First-principles data

When Ba2 Bi1 S5 Sb1 (Cmc21, orthorhombic) is calculated with r2SCAN+rVV10, the electric field gradient V_zz at Bi is -21.5 ×10²¹ V/m², the electric field gradient asymmetry η at the bismuth nucleus is 0.10, the magnitude of e²qQ/h at the Bi site is 219 MHz, the highest Bi NQR frequency is 36.5 MHz, the electric field gradient V_zz at Sb is -7.08 ×10²¹ V/m² and the electric field gradient asymmetry η at the antimony nucleus is 0.96.

We ran r2SCAN+U+rVV10 on FeClF6 (P21) and found that its net magnetization is 0.00 Bohr magnetons per atom.